DFT results

hexagonal La2O3 (P-3m1), Cd on La's site; r2SCAN with HSE06 band edges (remark: r2SCAN misplaces the host's 4f levels; the host's gap may be too narrow; the carriers probably lie mostly on the host's atoms; this method missed its lab check); transition level (+/-) above Ev: 1.14 eV; transition level (+/-) below Ec: 4.14 eV; transition level (-/3-) above Ev: 4.29 eV; transition level (-/3-) below Ec: 1.00 eV
ruthenium (0001) bearing a complete H adlayer in the fcc positions, N atom (in C3H2CoNO4; bonded to H, O and Co, and to Ru of the surface) of reacted Co(CO)3(NO) (turned into C3HCoNO4 (with H from the slab, on H and Ru)), coverage 0.99 per nm²; RPBE ΔSCF on r2SCAN+rVV10 geometries (remark: its lab check passed, but had no case like this; other products may be lower); N 1s core-level binding energy relative to EF (calibrated against one experimental peak): 399.32 eV
beta-Ga2O3, oxygen self-interstitial (O_i), charge -1, spin 1/2, about Ci symmetry, nucleus: O with 3 Ga at 1.81 to 1.95 Å, 4.59 Å from the atom with the most spin, mean of 2 alike; PBEsol on HSE06 geometries (remark: this charge is never the stable one); ¹⁷O hyperfine coupling (Axx + Ayy + Azz)/3: -10.6 MHz; A_dip(¹⁷O) (A∥ = A_iso + 2A_dip): -2.63 MHz; CQ(¹⁷O): 6.38 MHz; site spin magnetisation (Voronoi-cell integration): 0.016 electrons
isolated system of one neutral potassium atom and one neutral osmium atom, lowest electronic state found, head-on collision, by centre-of-mass energy; scalar-relativistic CCSD(T) (remark: not checked against measurements); closest-approach distance at 300 eV: 0.844 Å; closest-approach distance at 1000 eV: 0.613 Å
the reaction SiF2* → SiF* + F* on Mo(110) precovered with 10.7 O per nm², 1.12 nm² cell; r2SCAN+rVV10//rev-vdW-DF2 (remark: the same calculation in rev-vdW-DF2 missed its lab check on clean surfaces' barriers; the layer has a lower arrangement that the search missed; the layer rearranges into a higher form than its reference, and a lower one may exist); reverse activation energy relative to the separately adsorbed products: 1.25 eV; ΔEa,app (covered − clean), with gas-phase reference states: 1.16 eV
dried amorphous SiO2 surface with strained, exposed Si and a free OH density of 1.4 nm⁻², C atom (in C7H6O; bonded to 3 C) of reacted benzaldehyde (inserted into a surface Si-O bond), coverage 0.69 per nm²; PBEsol ΔSCF on r2SCAN+rVV10 geometries (remark: its lab check passed, but had no case like this; one small patch, and a learned potential made the glass; the surface is metastable, as it has a lower form; other products may be lower); C 1s binding energy (referenced to the vacuum level of the adsorbate-free surface, calibrated to one measured line): 290.03 eV
amorphous ternary oxide containing gallium and zinc in a mole ratio of 2 to 1, O atom (bonded to 2 Ga and 1 Zn; 2.82 Å from the defect) at an O vacancy holding one H (charge +1; as H on metal; the missing O was bonded to 3 Ga; nearest metals Ga at 1.8 Å, Ga at 2.0 Å, Ga at 2.3 Å, Ga at 3.3 Å and Zn at 3.4 Å); LAK on r2SCAN geometries (remark: such values missed their lab check; a learned potential made the glass); electric quadrupole coupling constant C_Q of the O-17 nucleus: 5.57 MHz
hydroxylated α-Al2O3(0001) (15.3 bridging OH/nm²), ordered monolayer of the aminosilane C10H17NSi (O-H* + R-SiMe2(NMe2) → O-SiMe2R* + HNMe2, R = phenyl); optB88-vdW on rev-vdW-DF2 geometries (remark: not checked against measurements; a small difference, which magnifies errors; at one density or more, includes a rearrangement of the surface); reaction energy per additional molecule as coverage goes from 2.56 to 3.41 nm⁻² (negative if favourable): 3.9 eV
wurtzite GaN (P63mc), interstitial Ga, in its lowest form at each charge; HSE06 (remark: not checked against measurements); formation enthalpy change ΔHf of the defect (q = +3, EF = E_VBM) at -1.5% hydrostatic volumetric strain: 279 meV; formation enthalpy change ΔHf of the defect (q = +3, EF = E_VBM) at +1.5% hydrostatic volumetric strain: -275 meV; formation energy at -2% (001) biaxial strain relative to the unstrained crystal, charge state +3, Fermi level at the valence band maximum: 800 meV; formation energy at +2% (001) biaxial strain relative to the unstrained crystal, charge state +3, Fermi level at the valence band maximum: -342 meV; E_form(ε = -1%) − E_form(ε = 0), uniaxial σ ∥ [100], q = +3, EF = EV, lowest-energy orientation: 240 meV; E_form(ε = +1%) − E_form(ε = 0), uniaxial σ ∥ [100], q = +3, EF = EV, lowest-energy orientation: -25 meV
an isolated pair of neutral As and Nb atoms, lowest electronic state found; scalar-relativistic r2SCAN; E(HOMO) at a distance of 0.7 Å: -4.72 eV; E(HOMO) at a distance of 0.8 Å: -4.27 eV; E(HOMO) at a distance of 0.9 Å: -3.68 eV; E(HOMO) at a distance of 1 Å: -3.10 eV; E(HOMO) at a distance of 1.1 Å: -3.72 eV; E(HOMO) at a distance of 1.2 Å: -3.03 eV
rutile TiO2 with 2 Ti replaced by Er and 1 oxygen vacancy in a supercell of 8 formula units, lowest arrangement found, stress-free, space group Imm2, the ideal rutile cell's axes a ≤ b, single domain at 0 K and fixed strain; LDA (remark: the same calculation in r2SCAN+rVV10 missed its lab check; undoped rutile TiO2 comes out much too soft); lowest principal static dielectric constant: 14.4; intermediate principal static dielectric constant: 38.2; largest eigenvalue of the static dielectric tensor: 44.4
an isolated pair of neutral B and Y atoms, lowest electronic state found, head-on collision, by centre-of-mass energy; scalar-relativistic r2SCAN (remark: not checked against measurements); closest-approach distance at 1000 eV: 0.3741 Å; closest-approach distance at 3000 eV: 0.2273 Å
short-circuited TiN(001)/BaTiO3(001)/TiN(001) heterostructure with BaTiO3 in the tetragonal P4mm phase, 17 cation planes thick, ending in BaO, rock-salt TiN strained to fit the film, abrupt single-domain model, planes counted from the interface that the polarization points away from; r2SCAN+rVV10 (remark: not checked against measurements; the electrode is strained by up to 6.1%); polar cation–anion off-centring along the film normal in cation layer 7: 0.15 Å; polar cation–anion off-centring along the film normal in cation layer 8: 0.16 Å; polar cation–anion off-centring along the film normal in cation layer 9: 0.14 Å; polar cation–anion off-centring along the film normal in cation layer 10: 0.15 Å; polar cation–anion off-centring along the film normal in cation layer 11: 0.12 Å; polar cation–anion off-centring along the film normal in cation layer 12: 0.14 Å
amorphous InGaZnO4 of low density (5.53 g/cm³), Ga atom (bonded to 5 O; 3.24 Å from the defect) at interstitial H (charge -1; as a hydroxyl; nearest metals In at 2.5 Å, In at 2.7 Å, Ga at 2.9 Å, In at 3.0 Å and Ga at 3.0 Å); r2SCAN (remark: not checked against measurements; a learned potential made the glass; it may ionize in a larger cell; metals trap two of the electrons, and in HSE06 such forms are almost never as stable as charge +1; without the cell's charged background, about 0.2 eV higher per unit of positive charge; with the core hole its sign may differ); ΔEB(Ga 1s, initial state) with respect to the pristine-film Ga average: -0.33 eV; initial-state Ga 1s core-level binding energy shift relative to the same atom in the defect-free structure: 0.13 eV
formation of CNH2* and H* from adsorbed CHNH2 on (010)-oriented ScSi with Sc/Si surface termination (Miller indices for c < a < b); rev-vdW-DF2 (remark: this method missed its lab check; the program warned about an electronic state); energy barrier for the surface reaction from the adsorbed initial state: 0.91 eV
F substituting for one Si atom in the outermost atomic layer of Si-terminated TaSi2(10-12), F relaxes off the site; RPBE on rescaled rev-vdW-DF2 geometries (remark: the same calculation in rev-vdW-DF2 missed its lab check on pure metals); substitution energy ΔE_sub (F source: HF gas minus 0.5 H2, Si sink: solid Si): -0.27 eV; segregation energy relative to the equivalent site 4.2 Å below the surface (negative if this site is favored): -3.65 eV